First-principles data

crystal  symmetry  case  lab value  functional  cohesive energy [eV per atom]
Zn2In2S5  R3m, rhombohedral  -  -  r2SCAN  3.27
AlSb (aluminium antimonide)  -  after r2SCAN+rVV10 structural relaxation  cohesive energy 160 kcal/mol (ZnS type, atomization enthalpy at 298 K, thermochemical cycle)  diffusion Monte Carlo  3.36